DFT results

| formula | case | functional | remark | Ga(attacked)–O(leaving) distance [Å] | interatomic distance from the attacked Ga center to the O of the reacting molecule [Å] | internuclear distance r from the transferred H to the O of the attacking molecule [Å] | leaving O–transferred H separation [Å] |
|---|---|---|---|---|---|---|---|
| a-InGaZnO4 | reaction Ga-O + H2O → Ga-OH + H-O of one molecule with one Ga-O bond, at one 1.91 Å bond picked for a low transition state, with the attacked Ga bonded to 5 O, and the leaving O to 2 Ga and 1 In at angles of 104° and 105° to the bond, with the molecule beside it, before it reacts | r2SCAN+rVV10 | a learned potential made the glass; other bonds change too | 1.95 | 2.96 | 1.00 | 1.59 |